Calculated properties

- the reaction Mo(CH2CHCH2)Cp(CO)2* → MoCp(CO)2* + CH2CHCH2* on Mo(110) precovered with 1.7 CH2CHCH2 per nm², 1.75 nm² cell: optB88-vdW//rev-vdW-DF2 (remark: the same calculation in rev-vdW-DF2 missed its lab check on clean surfaces' barriers; the clean surface's value is doubtful) transition-state destabilization relative to the clean surface, both energies referenced to the gas (positive = less stable) 0.37 eV
- reaction RuCp2* → Ru(Cp)* + (Cp)* on Ru(0001) precovered with 1.9 (Cp) per nm², 1.59 nm² cell: r2SCAN+rVV10//rev-vdW-DF2 (remark: the same calculation in rev-vdW-DF2 missed its lab check on clean surfaces' barriers; DFT didn't follow the whole path; it binds differently on the clean surface; the clean surface's value is doubtful) transition-state destabilization relative to the clean surface, both energies referenced to the gas (positive = less stable) 0.74 eV
- the reaction Rh(CH2CHCH2)3* + O* → Rh(CH2CHCH2)2(CH2CHCH)* + OH* on Rh(111) precovered with 10.2 O per nm², 1.57 nm² cell: r2SCAN+rVV10//rev-vdW-DF2 (remark: the same calculation in rev-vdW-DF2 missed its lab check on clean surfaces' barriers; the slab's lower magnetic state isn't used; the clean surface's cell may differ in width; it binds differently on the clean surface) transition-state destabilization relative to the clean surface, both energies referenced to the gas (positive = less stable) 1.56 eV